First-principles data

| Crystal | Space group | System | Functional | Result |
|---|---|---|---|---|
| ZrTiCN | P4mm | - | HSE12s | density of states within about 0.2 eV of the Fermi level 0.180 states/eV per atom |
| AlNi2Co | P4/mmm | - | hybrid DFT (HSE06) | density of states within about 0.2 eV of the Fermi level 0.306 states/eV per atom; spin polarisation near the Fermi level -27.09 %; largest spin moment on one atom 1.852 μB |
| VMnAl2 | P4/mmm | - | OFR2 | density of states within about 0.2 eV of the Fermi level 0.690 states/eV per atom; spin polarisation near the Fermi level 6.52 %; largest spin moment on one atom 2.423 μB |
| Co2RuFeY4 | Pm | (010) biaxial strain, ε = +1.5% | optB88-vdW | density of states within about 0.2 eV of the Fermi level 1.011 states/eV per atom; spin polarisation near the Fermi level -32.41 %; largest spin moment on one atom 1.352 μB |
| Ti2LaBaO6 | P4/mmm | at 15 GPa | SCAN | density of states within about 0.2 eV of the Fermi level 0.246 states/eV per atom |
| CoPt2TiGe2 | P-6m2 | at 9 GPa | DFT-PBEsol | density of states within about 0.2 eV of the Fermi level 0.918 states/eV per atom; spin polarisation near the Fermi level -3.17 %; largest spin moment on one atom 0.333 μB |
| L10 RhV | - | at 12 GPa | WC | density of states within about 0.2 eV of the Fermi level 1.041 states/eV per atom; mean Fermi velocity 4.576 10⁵ m/s |
| Ru3NiAl4 | Cmmm | - | BLYP | density of states within about 0.2 eV of the Fermi level 0.492 states/eV per atom |
| InPd2AgAu | R3m | at the lattice parameters of AuAgCu2In | OFR2 | density of states within about 0.2 eV of the Fermi level 0.370 states/eV per atom |
| Pd7Hf | Fm-3m | at 6 GPa | DFT (r2SCAN) | density of states within about 0.2 eV of the Fermi level 0.783 states/eV per atom |
| InB3N3P | Amm2 | at 6 GPa | DFT-PBEsol | density of states within about 0.2 eV of the Fermi level 0.322 states/eV per atom |
| body-centered cubic Ru | - | - | MS2 | density of states within about 0.2 eV of the Fermi level 1.806 states/eV per atom; mean Fermi velocity 3.928 10⁵ m/s; energy relative to the fcc structure 544.4 meV/atom |
| AlRhFeHf | F-43m | - | AM05 | density of states within about 0.2 eV of the Fermi level 0.104 states/eV per atom |
| PtMo | Pmma | (001) biaxial strain, ε = -1.5% | DFT-PBEsol | density of states within about 0.2 eV of the Fermi level 0.680 states/eV per atom; mean Fermi velocity 3.948 10⁵ m/s; energy relative to the unstrained cell 13.28 meV/atom; mean in-plane stress, positive in tension -9.968 GPa |
| HgAg3Se2 | R32 | - | DFT-PBEsol | density of states within about 0.2 eV of the Fermi level 0.156 states/eV per atom |
| VNb2C | P63/mmc | - | r2SCAN-L | density of states within about 0.2 eV of the Fermi level 0.690 states/eV per atom; spin polarisation near the Fermi level 24.51 %; largest spin moment on one atom 1.539 μB |